Calculated properties

We ran HSE06 on MgBe4Se5 in Cmc21 and found that its calculated bandgap energy is 4.22 eV.
We ran r²SCAN on the (10-10) facet of Fe7Co2 in P-3m1, no. 164 and found that its γ_surf is 2.77 J/m^2.
When Na2WOF6 in Cm is calculated with r²SCAN+U+rVV10, the formation energy from the elements is -2.85 eV atom⁻¹.
When Cs2KBi in P63/mmc is calculated with HSE06+D3, the atomic volume is 48.7 A^3/atom.
When Y2MnO5 in C2/m is calculated with r²SCAN, the density is 5.07 g/cm^3, the decomposition energy ΔE_d (compound minus competing phases) is 32 meV per atom and the cohesive energy of the solid is 6.41 eV atom⁻¹.
When Sc6SiS5 in C2/m, no. 12 is calculated with r²SCAN, the width of the photon-energy range with indefinite permittivity is 0.00 eV, the CIELAB chroma is 11, the perceptual lightness L* is 59, the a* value is -9, the b* is -7 and the minimum plasma frequency over polarization directions is 4.37 eV.
When Co3Ir in Pm-3m, no. 221 is calculated with r²SCAN+DMFT at 600 K with a fixed double counting, paramagnetic, from the conductivity under 0.5 eV, the DMFT plasma frequency from the optical conductivity below 0.5 eV is 7.24 eV.
When ScGe3 in Pm-3m, no. 221 is calculated with r²SCAN, the modulus of rigidity is 21 GPa and the tensile modulus is 59 GPa.